{"formula": "tetragonal Re2Si (110) surface", "sg": "I4/mmm, tetragonal", "xc": "PET-MAD, on a structure that it relaxed and DFT didn't", "E_ads(N) (MLIP relaxation and energy) [eV]": -0.96}
{"formula": "monoclinic WOs2 (010) surface", "sg": "P21/m, monoclinic", "xc": "learned potential, on a structure that it relaxed and DFT didn't", "E_ads(N) (MLIP relaxation and energy) [eV]": -1.33, "E_ads(O) (MLIP relaxation and energy) [eV]": -1.33, "MLIP adsorption energy difference (N minus O) at MLIP-optimized geometries [eV]": 0.00}
{"formula": "LaNiP", "sg": "P63/mmc", "case": "(10-12) surface", "xc": "learned potential, on a structure that it relaxed and DFT didn't", "E_ads(N) (MLIP relaxation and energy) [eV]": -0.54}
{"formula": "orthorhombic Nb3GaN (130) surface", "sg": "Cmcm, orthorhombic", "xc": "learned potential, on a structure that it relaxed and DFT didn't", "E_ads(N) (MLIP relaxation and energy) [eV]": -1.54}
{"formula": "orthorhombic ErNiC2 (111) surface", "sg": "Amm2, orthorhombic", "xc": "PET-MAD, on a structure that it relaxed and DFT didn't", "E_ads(N) (MLIP relaxation and energy) [eV]": -1.06}
{"formula": "tetragonal Y2Pd2In (201) surface", "sg": "P4/mbm, tetragonal", "xc": "PET-MAD, on a structure that it relaxed and DFT didn't", "E_ads(N) (MLIP relaxation and energy) [eV]": -0.72}
{"formula": "hexagonal MgRh6P4 (10-11) surface", "sg": "P-6m2, hexagonal", "xc": "PET-MAD, on a structure that it relaxed and DFT didn't", "E_ads(N) (MLIP relaxation and energy) [eV]": 0.62, "E_ads(O) (MLIP relaxation and energy) [eV]": 0.19, "MLIP adsorption energy difference (N minus O) at MLIP-optimized geometries [eV]": 0.43}
{"formula": "Ir3Si", "sg": "I4/mcm", "case": "(101) surface", "xc": "learned potential, on a structure that it relaxed and DFT didn't", "E_ads(N) (MLIP relaxation and energy) [eV]": 0.12, "E_ads(O) (MLIP relaxation and energy) [eV]": 0.52, "MLIP adsorption energy difference (N minus O) at MLIP-optimized geometries [eV]": -0.39}
{"formula": "cubic Laves phase GdIr2 (111) surface", "xc": "PET-MAD, on a structure that it relaxed and DFT didn't", "E_ads(N) (MLIP relaxation and energy) [eV]": -1.12, "E_ads(O) (MLIP relaxation and energy) [eV]": -1.72, "MLIP adsorption energy difference (N minus O) at MLIP-optimized geometries [eV]": 0.60}
{"formula": "orthorhombic ruthenium diboride (110) surface", "xc": "learned potential, on a structure that it relaxed and DFT didn't", "E_ads(N) (MLIP relaxation and energy) [eV]": 0.11, "E_ads(O) (MLIP relaxation and energy) [eV]": -0.52, "MLIP adsorption energy difference (N minus O) at MLIP-optimized geometries [eV]": 0.63}
{"formula": "tetragonal ReMn2Rh3 (001) surface", "sg": "P4/mmm, tetragonal", "xc": "PET-MAD, on a structure that it relaxed and DFT didn't", "E_ads(N) (MLIP relaxation and energy) [eV]": -2.61, "E_ads(O) (MLIP relaxation and energy) [eV]": -1.60, "MLIP adsorption energy difference (N minus O) at MLIP-optimized geometries [eV]": -1.02}
{"formula": "anti-post-perovskite V3PN (130) surface", "xc": "learned potential, on a structure that it relaxed and DFT didn't", "E_ads(N) (MLIP relaxation and energy) [eV]": -0.64}